Calculations on 4H-BaRhO3 in P63/mmc with r²SCAN yield a bulk modulus of 123 GPa. With Meep, on r2SCAN, we obtain for ZrTi₂N₂ in P3̄m1 a wire-grid extinction ratio at 365 nm of 23.2 dB and a wire-grid transmittance at 365 nm of 66 %.